compound; system; theory; remark; result
P21/c monoclinic phase of HfO2 with Sc dopants at 12.5% of cation sites and charge-neutralizing O vacancies at 3.12% of sites; epitaxial constraint: polar phase (001), biaxial strain -2%, orientation of lowest energy for this phase, 1 SQS, Hf28Sc4O62; r2SCAN+rVV10; -; "effective coordination number (ECN) of Sc 6.1; mean bond distance of Sc to its bonded neighbours 2.098 angstrom; effective coordination number (ECN) of Hf 6.5; mean bond distance of Hf to its bonded neighbours 2.100 angstrom; effective coordination number (ECN) of O 3.4; mean bond distance of O to its bonded neighbours 2.100 angstrom"
Sc-doped orthorhombic Pbcn Hf0.5Zr0.5O2 with 6.25% of cation sites doped and charge-compensating O vacancies on 1.56% of O sites; relaxed lattice parameters and positions (zero stress), one Hf15Zr15Sc2O63 SQS, no configurational averaging; r2SCAN+rVV10; -; "effective coordination number (ECN) of Sc 5.4; mean bond distance of Sc to its bonded neighbours 2.078 angstrom; effective coordination number (ECN) of Hf 5.7; mean bond distance of Hf to its bonded neighbours 2.075 angstrom; effective coordination number (ECN) of Zr 5.8; mean bond distance of Zr to its bonded neighbours 2.095 angstrom"
antipolar orthorhombic (Pbca) Hf0.5Zr0.5O2 with Sc on 6.25% of the cation sites and compensating vacancies on 1.56% of the O sites; clamped to the polar phase's (001) plane at 0% biaxial strain, in its own lowest orientation, one quasi-random Hf15Zr15Sc2O63 cell; r2SCAN+rVV10; -; "effective coordination number (ECN) of Sc 6.3; mean bond distance of Sc to its bonded neighbours 2.139 angstrom; effective coordination number (ECN) of Hf 6.8; mean bond distance of Hf to its bonded neighbours 2.130 angstrom; effective coordination number (ECN) of Zr 6.7; mean bond distance of Zr to its bonded neighbours 2.142 angstrom"
P21/c monoclinic phase of Hf0.5Zr0.5O2 with Sc dopants at 12.5% of cation sites and charge-neutralizing O vacancies at 3.12% of sites; epitaxial constraint: polar phase (001), biaxial strain -2%, orientation of lowest energy for this phase, 1 SQS, Hf14Zr14Sc4O62; r2SCAN+rVV10; -; "effective coordination number (ECN) of Sc 6.1; mean bond distance of Sc to its bonded neighbours 2.099 angstrom; effective coordination number (ECN) of Hf 6.5; mean bond distance of Hf to its bonded neighbours 2.099 angstrom; effective coordination number (ECN) of Zr 6.5; mean bond distance of Zr to its bonded neighbours 2.115 angstrom"
antipolar orthorhombic (Pbca) Hf0.5Zr0.5O2 with Ga on 6.25% of the cation sites, Sc on 6.25% of the cation sites and compensating vacancies on 3.12% of the O sites; stress-free, one quasi-random Hf14Zr14Ga2Sc2O62 cell; r2SCAN+rVV10; -; "effective coordination number (ECN) of Sc 6.0; mean bond distance of Sc to its bonded neighbours 2.143 angstrom; effective coordination number (ECN) of O 3.4; mean bond distance of O to its bonded neighbours 2.121 angstrom"
perovskite-type GdScO3; P21/m phase, (001) film, biaxial strain of +2%; r2SCAN+rVV10; not checked against measurements; "ECN of Sc 6; max. Sc displacement from ideal site 0.00 angstrom; max. O displacement from ideal site 0.75 angstrom"
P42/nmc-phase Hf0.75Zr0.25O2 whose cation sites are 6.25% Sc and whose O sites are 1.56% vacant, the vacancies compensating the dopant; relaxed lattice parameters and positions (zero stress), one Hf23Zr7Sc2O63 SQS, no configurational averaging; r2SCAN+rVV10; -; "effective coordination number (ECN) of Sc 6.3; mean bond distance of Sc to its bonded neighbours 2.146 angstrom; effective coordination number (ECN) of Hf 6.7; mean bond distance of Hf to its bonded neighbours 2.139 angstrom; effective coordination number (ECN) of Zr 6.8; mean bond distance of Zr to its bonded neighbours 2.163 angstrom"
cation–anion codoped Pca2₁ HfO2 (Sc on 3.12% of cation sites, F on 1.56% of anion sites); relaxed lattice parameters and positions (zero stress), one Hf31ScO63F SQS, no configurational averaging; r2SCAN+rVV10; -; "effective coordination number (ECN) of Sc 6.9; mean bond distance of Sc to its bonded neighbours 2.145 angstrom; effective coordination number (ECN) of Hf 6.8; mean bond distance of Hf to its bonded neighbours 2.131 angstrom; effective coordination number (ECN) of O 3.4; mean bond distance of O to its bonded neighbours 2.129 angstrom"
antipolar Pbca-ZrO2 with 18.8% of the host cations replaced by scandium and 4.69% of the oxygen sites left vacant to compensate; relaxed lattice parameters and positions (zero stress), one Zr26Sc6O61 SQS, no configurational averaging; r2SCAN+rVV10; -; "effective coordination number (ECN) of Sc 6.2; mean bond distance of Sc to its bonded neighbours 2.145 angstrom; effective coordination number (ECN) of Zr 6.6; mean bond distance of Zr to its bonded neighbours 2.141 angstrom; effective coordination number (ECN) of O 3.5; mean bond distance of O to its bonded neighbours 2.143 angstrom"
polar orthorhombic (Pca21) HfO2 with Sc on 6.25% of the cation sites and compensating vacancies on 1.56% of the O sites; (111) film at -2% biaxial strain, one quasi-random Hf30Sc2O63 cell; r2SCAN+rVV10; -; "effective coordination number (ECN) of Sc 6.3; mean bond distance of Sc to its bonded neighbours 2.121 angstrom; effective coordination number (ECN) of Hf 6.7; mean bond distance of Hf to its bonded neighbours 2.114 angstrom; effective coordination number (ECN) of O 3.4; mean bond distance of O to its bonded neighbours 2.113 angstrom"
polar orthorhombic (Pca21) Hf0.5Zr0.5O2 with La on 6.25% of the cation sites, Sc on 6.25% of the cation sites and compensating vacancies on 3.12% of the O sites; stress-free, one quasi-random Hf14Zr14La2Sc2O62 cell; r2SCAN+rVV10; the polar phase is strongly distorted; "effective coordination number (ECN) of Sc 6.4; mean bond distance of Sc to its bonded neighbours 2.154 angstrom; effective coordination number (ECN) of O 3.3; mean bond distance of O to its bonded neighbours 2.144 angstrom"
Sc-doped rutile TiO2 with 1 Sc replacing Ti and 1 interstitial H per 16 formula units; space group P1, fully optimized lattice, most stable atomic arrangement found; r2SCAN+rVV10; "not checked against measurements; the rutile cell can't hold a distortion that may lower it"; "ECN of Sc 6; max. Sc displacement from ideal site 0.01 angstrom; max. O displacement from ideal site 0.21 angstrom; average H–ligand bond length 0.980 angstrom; shortest bond distance involving hydrogen 0.980 angstrom; ECN of H 1"
polar orthorhombic (Pca21) HfO2 with Sc on 12.5% of the cation sites and Nb on 12.5% of the cation sites; stress-free, one quasi-random Hf24Sc4Nb4O64 cell; r2SCAN+rVV10; -; "effective coordination number (ECN) of Sc 6.6; mean bond distance of Sc to its bonded neighbours 2.151 angstrom; effective coordination number (ECN) of Hf 6.8; mean bond distance of Hf to its bonded neighbours 2.127 angstrom; effective coordination number (ECN) of Nb 6.5; mean bond distance of Nb to its bonded neighbours 2.041 angstrom"
Hf0.5Zr0.5O2 in the monoclinic P21/c phase with cation-site fractions of 3.12% Ga and 3.12% Sc and a compensating O-site vacancy fraction of 1.56%; relaxed lattice parameters and positions (zero stress), one Hf15Zr15GaScO63 SQS, no configurational averaging; r2SCAN+rVV10; -; "effective coordination number (ECN) of Sc 6.5; mean bond distance of Sc to its bonded neighbours 2.153 angstrom; effective coordination number (ECN) of O 3.4; mean bond distance of O to its bonded neighbours 2.127 angstrom"
monoclinic ZrO2, space group P21/c, with Sc on 3.12% and V on 3.12% of cation sites; relaxed lattice parameters and positions (zero stress), one Zr30ScVO64 SQS, no configurational averaging; r2SCAN+rVV10; -; "effective coordination number (ECN) of Sc 6.5; mean bond distance of Sc to its bonded neighbours 2.149 angstrom; effective coordination number (ECN) of Zr 6.6; mean bond distance of Zr to its bonded neighbours 2.137 angstrom; effective coordination number (ECN) of V 4.4; mean bond distance of V to its bonded neighbours 1.829 angstrom"
ZrO2 in the antipolar Pbca structure, dual-substituted on the cation sublattice with 12.5% Sc and 12.5% Ta; relaxed lattice parameters and positions (zero stress), one Zr24Sc4Ta4O64 SQS, no configurational averaging; r2SCAN+rVV10; -; "effective coordination number (ECN) of Sc 6.7; mean bond distance of Sc to its bonded neighbours 2.162 angstrom; effective coordination number (ECN) of Zr 6.8; mean bond distance of Zr to its bonded neighbours 2.144 angstrom; effective coordination number (ECN) of Ta 6.7; mean bond distance of Ta to its bonded neighbours 2.048 angstrom"
Sc-doped rutile TiO2 with 2 Sc replacing Ti and 2 interstitial Li per 8 formula units; space group C2, fully optimized lattice, most stable atomic arrangement found; r2SCAN+rVV10; not checked against measurements; "ECN of Sc 5.9; max. Sc displacement from ideal site 0.08 angstrom; max. O displacement from ideal site 0.19 angstrom; average Li–ligand bond length 1.906 angstrom; shortest bond distance involving lithium 1.825 angstrom; ECN of Li 4.3"
tetragonal P42/nmc phase of ZrO2 with Sc on 6.25% of the cation sublattice, 1.56% of O sites vacant for charge compensation and a further 1.56% vacant without compensation; relaxed lattice parameters and positions (zero stress), one Zr30Sc2O62 SQS, no configurational averaging; r2SCAN+rVV10; -; "effective coordination number (ECN) of Sc 6.3; mean bond distance of Sc to its bonded neighbours 2.147 angstrom; effective coordination number (ECN) of Zr 6.6; mean bond distance of Zr to its bonded neighbours 2.155 angstrom; effective coordination number (ECN) of O 3.4; mean bond distance of O to its bonded neighbours 2.155 angstrom"
monoclinic (P21/c) ZrO2 with Sc on 6.25% of the cation sites and compensating vacancies on 1.56% of the O sites; clamped to the polar phase's (111) plane at 0% biaxial strain, in its own lowest orientation, one quasi-random Zr30Sc2O63 cell; r2SCAN+rVV10; the monoclinic phase is strongly distorted; "effective coordination number (ECN) of Sc 5.8; mean bond distance of Sc to its bonded neighbours 2.119 angstrom; effective coordination number (ECN) of Zr 6.2; mean bond distance of Zr to its bonded neighbours 2.130 angstrom; effective coordination number (ECN) of O 3.2; mean bond distance of O to its bonded neighbours 2.132 angstrom"
polar Pca2₁ Hf0.5Zr0.5O2 with cation-site fractions of 3.12% Sc and 3.12% Ta; relaxed lattice parameters and positions (zero stress), one Hf15Zr15ScTaO64 SQS, no configurational averaging; r2SCAN+rVV10; -; "effective coordination number (ECN) of Sc 6.7; mean bond distance of Sc to its bonded neighbours 2.161 angstrom; effective coordination number (ECN) of Hf 6.8; mean bond distance of Hf to its bonded neighbours 2.132 angstrom; effective coordination number (ECN) of Zr 6.8; mean bond distance of Zr to its bonded neighbours 2.144 angstrom"
monoclinic HfO2, space group P21/c, with Sc on 3.12% and Nb on 3.12% of cation sites; relaxed lattice parameters and positions (zero stress), one Hf30ScNbO64 SQS, no configurational averaging; r2SCAN+rVV10; -; "effective coordination number (ECN) of Sc 6.6; mean bond distance of Sc to its bonded neighbours 2.149 angstrom; effective coordination number (ECN) of Hf 6.7; mean bond distance of Hf to its bonded neighbours 2.125 angstrom; effective coordination number (ECN) of Nb 6.4; mean bond distance of Nb to its bonded neighbours 2.041 angstrom"
wurtzite GaN with Sc on 41.7% of the cation sites, with the dopants filling adjacent basal planes in turn; stress-free, Ga28Sc20N48 cell; r2SCAN+rVV10; -; "effective coordination number (ECN) of Sc 4.0; mean bond distance of Sc to its bonded neighbours 2.057 angstrom; effective coordination number (ECN) of Ga 4.0; mean bond distance of Ga to its bonded neighbours 1.979 angstrom; effective coordination number (ECN) of N 3.9; mean bond distance of N to its bonded neighbours 2.008 angstrom"
tetragonal (P42/nmc) Hf0.5Zr0.5O2 with Sc on 12.5% of the cation sites and Ta on 12.5% of the cation sites; stress-free, one quasi-random Hf12Zr12Sc4Ta4O64 cell; r2SCAN+rVV10; -; "effective coordination number (ECN) of Sc 6.3; mean bond distance of Sc to its bonded neighbours 2.148 angstrom; effective coordination number (ECN) of Hf 6.6; mean bond distance of Hf to its bonded neighbours 2.133 angstrom; effective coordination number (ECN) of Zr 6.5; mean bond distance of Zr to its bonded neighbours 2.140 angstrom"
monoclinic (P21/c) Hf0.5Zr0.5O2 with Sc on 6.25% of the cation sites and W on 3.12% of the cation sites; stress-free, one quasi-random Zr15Hf14Sc2WO64 cell; r2SCAN+rVV10; -; "effective coordination number (ECN) of Sc 6.4; mean bond distance of Sc to its bonded neighbours 2.145 angstrom; effective coordination number (ECN) of Hf 6.7; mean bond distance of Hf to its bonded neighbours 2.126 angstrom; effective coordination number (ECN) of Zr 6.7; mean bond distance of Zr to its bonded neighbours 2.138 angstrom"
tetragonal (P42/nmc) ZrO2 with Sc on 12.5% of the cation sites and F on 6.25% of the anion sites; stress-free, one quasi-random Zr28Sc4O60F4 cell; r2SCAN+rVV10; -; "effective coordination number (ECN) of Sc 6.4; mean bond distance of Sc to its bonded neighbours 2.133 angstrom; effective coordination number (ECN) of Zr 6.6; mean bond distance of Zr to its bonded neighbours 2.149 angstrom; effective coordination number (ECN) of O 3.3; mean bond distance of O to its bonded neighbours 2.144 angstrom"
anatase TiO2 with 4 Sc for Ti and 4 Sb for Ti in 8 formula units; lowest arrangement found, stress-free, space group I-4m2; r2SCAN+rVV10; not checked against measurements; "ECN of Sc 5.8; max. Sc displacement from ideal site 0.00 angstrom; max. O displacement from ideal site 0.20 angstrom"
TiO2 (rutile, 16 f.u.) with Sc-for-Ti substitution (×3) and interstitial Sc (×1); space group P1, fully optimized lattice, most stable atomic arrangement found; r2SCAN+rVV10; "not checked against measurements; the rutile cell can't hold a distortion that may lower it"; "ECN of Sc 5.9; max. O displacement from ideal site 0.29 angstrom"
perovskite-type YScO3; SG Pnma, stress = 0; r2SCAN+rVV10; not checked against measurements; "ECN of Sc 6; max. Sc displacement from ideal site 0.00 angstrom; max. O displacement from ideal site 0.77 angstrom"
antipolar Pbca polymorph of Hf0.5Zr0.5O2 co-substituted with yttrium (6.25% of metal sites) and scandium (6.25% of metal sites) and compensated by oxygen vacancies (3.12% of oxygen sites); relaxed lattice parameters and positions (zero stress), one Hf14Zr14Y2Sc2O62 SQS, no configurational averaging; r2SCAN+rVV10; -; "effective coordination number (ECN) of Sc 6.3; mean bond distance of Sc to its bonded neighbours 2.139 angstrom; effective coordination number (ECN) of O 3.4; mean bond distance of O to its bonded neighbours 2.139 angstrom"
monoclinic Hf0.5Zr0.5O2, space group P21/c, with Sc on 12.5% and Nb on 12.5% of cation sites; relaxed lattice parameters and positions (zero stress), one Hf12Zr12Sc4Nb4O64 SQS, no configurational averaging; r2SCAN+rVV10; -; "effective coordination number (ECN) of Sc 6.4; mean bond distance of Sc to its bonded neighbours 2.140 angstrom; effective coordination number (ECN) of Hf 6.7; mean bond distance of Hf to its bonded neighbours 2.125 angstrom; effective coordination number (ECN) of Zr 6.7; mean bond distance of Zr to its bonded neighbours 2.134 angstrom"
polar Pca2₁ ZrO2 with cation-site fractions of 12.5% Sc and 12.5% Nb; relaxed lattice parameters and positions (zero stress), one Zr24Sc4Nb4O64 SQS, no configurational averaging; r2SCAN+rVV10; -; "effective coordination number (ECN) of Sc 6.6; mean bond distance of Sc to its bonded neighbours 2.155 angstrom; effective coordination number (ECN) of Zr 6.7; mean bond distance of Zr to its bonded neighbours 2.141 angstrom; effective coordination number (ECN) of Nb 6.4; mean bond distance of Nb to its bonded neighbours 2.038 angstrom"
hexagonal GaN (layered, sheets fixed flat) with an average Sc cation-site occupancy of 33.3% and the dopants limited to every second layer perpendicular to c; Ga32Sc16N48 supercell, cell shape and volume relaxed to zero stress; r2SCAN+rVV10; -; "effective coordination number (ECN) of Sc 4.6; mean bond distance of Sc to its bonded neighbours 2.095 angstrom; effective coordination number (ECN) of Ga 4.3; mean bond distance of Ga to its bonded neighbours 2.032 angstrom; effective coordination number (ECN) of N 4.4; mean bond distance of N to its bonded neighbours 2.051 angstrom"